DFT results

addition of H⁺ and Cl⁻ to neutral [SbCl2(OH)(H2O)] in water to form [SbCl3(H2O)] with elimination of H2O | ωB97M-V/C-PCM//B3LYP-D4 with no outer waters and a literature proton hydration energy (remark: not checked against measurements, and ωB97M-V/SMD's mean absolute error on binding constants is 8.1 log units) | log10 of the equilibrium constant at 25 °C: -0.2
Ge(C2H4NO2)(OH)3(H2O) + C2H5NO2 = Ge(C2H4NO2)2(OH)2 + 2 H2O (aqueous), ligand, in any protonation state: glycinate | ωB97M-V/C-PCM//B3LYP-D4 with no outer waters (remark: not checked against measurements, and ωB97M-V/SMD's mean absolute error on binding constants is 8.1 log units) | log10 of the equilibrium constant at 25 °C: 10.4
the aqueous equilibrium [TiO(OH)4]²⁻ + C2H2O4 ⇌ [TiO(C2O4)(OH)2]²⁻ + 2 H2O, ligand, in any protonation state: oxalate | ωB97M-V/SMD//B3LYP-D4 with no outer waters (remark: not checked against measurements, and ωB97M-V/SMD's mean absolute error on binding constants is 8.1 log units) | log10 of the equilibrium constant at 25 °C: 27.4 | standard Gibbs energy of reaction at 25 °C: -156.7 kJ/mol
Ti(OH)4(H2O)2 + C4H7NO4 = Ti(C4H6NO4)(OH)3(H2O) + 2 H2O (aqueous), ligand, in any protonation state: L-aspartate | DLPNO-CCSD(T)/CBS//B3LYP-D4 plus ωB97M-V/SMD solvation with no outer waters (remark: not checked against measurements, and ωB97M-V/SMD's mean absolute error on binding constants is 8.1 log units) | log10 of the equilibrium constant at 25 °C: 7.9
aqueous-phase reaction [Hf(OH)2(H2O)6]²⁺ + H4SiO4 → [Hf(H3SiO4)(OH)(H2O)5]²⁺ + 2 H2O, ligand, in any protonation state: silicate | ωB97M-V/C-PCM//B3LYP-D4 with no outer waters (remark: not checked against measurements, and ωB97M-V/SMD's mean absolute error on binding constants is 8.1 log units) | log10 of the equilibrium constant at 25 °C: 4.1
the aqueous equilibrium [Sn(OH)4(H2O)2] + C2H5NO2 ⇌ [Sn(C2H4NO2)(OH)3(H2O)] + 2 H2O, ligand, in any protonation state: glycinate | LC-ωPBE-D3(BJ)/SMD//B3LYP-D4 with no outer waters (remark: not checked against measurements, and ωB97M-V/SMD's mean absolute error on binding constants is 8.1 log units) | log10 of the equilibrium constant at 25 °C: 9.6
the aqueous equilibrium [MoO4]²⁻ + C6H6O2 ⇌ [MoO3(C6H4O2)]²⁻ + H2O, ligand, in any protonation state: catecholate | DLPNO-CCSD(T)/CBS//B3LYP-D4 plus ωB97M-V/SMD solvation with no outer waters (remark: not checked against measurements, and ωB97M-V/SMD's mean absolute error on binding constants is 8.1 log units) | log10 of the equilibrium constant at 25 °C: 4.6
C3H4O4 binding to [TiO(H2O)5]²⁺ in water (giving [TiO(C3H4O4)(H2O)4]²⁺ + H2O), ligand, in any protonation state: malonate | ωB97M-V/C-PCM//B3LYP-D4 with no outer waters (remark: not checked against measurements, and ωB97M-V/SMD's mean absolute error on binding constants is 8.1 log units) | log10 of the equilibrium constant at 25 °C: -2.4